| Crystal | System | Method | Remark | Gibbs energy change at 25 °C on going from the structure at the foot of the ωB97M-V barrier to the one at its top [kJ/mol] |
|---|---|---|---|---|
| Si–H oxidation in SiH(GeH3)2–H (SiGe cluster model) by H2SO5(aq) | 3 further explicit waters, etchant at 1 mol/L, its parts already together, one-step oxidation | B3LYP-D4/C-PCM | this method missed its lab check; B3LYP-D4 and ωB97M-V disagree, so the saddle may be misplaced | 97.9 |
| aqueous cleavage of the Si-O bond of Si(OH)2-O in the ring Si(OH)2O(SiH2O)2 (a cluster model of strained SiO2) by two HF | 3 further explicit waters, etchant at 1 mol/L, its parts already together, associative path | B3LYP-D4/C-PCM | this method missed its lab check | 50.4 |
| cleavage of the Si–H bond in the silicon cluster model Si(SiH3)3–H by HF in aqueous solution | 4 further explicit waters, etchant at 1 mol/L, associative path | B3LYP-D4/C-PCM | this method missed its lab check | 107.1 |
| aqueous oxidation of the Si-H bond of SiH2(NH2)-H (a cluster model of H-rich nitride or polysilazane) by H2O2 | 3 further explicit waters, etchant at 1 mol/L, multistep oxidation | B3LYP-D4/C-PCM | this method missed its lab check; probably overstates the barrier, as another protonated group would leave first | 74.4 |
| aqueous cleavage of the Si-O bond of Si(OH)3-OGe(OH)3 (a cluster model of SiGe's oxide) by HF with H3PO4 | 3 further explicit waters, etchant at 1 mol/L, its parts already together, associative path | B3LYP-D4/C-PCM | this method missed its lab check | 39.8 |